Simulation summary

The initial uptake of tricarbonyl(trimethylenemethane)ruthenium after the inhibitor (dimethylamino)trimethylsilane (100 Pa; a layer with a one-molecule gap in each cell wherever it stays) on TiN(111) bearing a full monolayer of O on the next N sites, one third of them capped with H, vs. amorphous SiO2 at 4.1 OH/nm² (p_precursor = 10 Pa) was studied in transition-state theory on r²SCAN+rVV10 (no better than guessing on published processes) (remark: this method missed its lab check on sticking probabilities; first steps on ideal surfaces, not a film's selectivity; one patch of a glass that a learned potential made; the reference surface relaxed to a lower form; the slab has a lower form; this approach missed its lab check on selectivity; uptake on SiO2 is rough; uptake on oxidised TiN is rough), where its log10 of the uptake rate on oxidised TiN over that on SiO2 (150 °C) equals 2.9.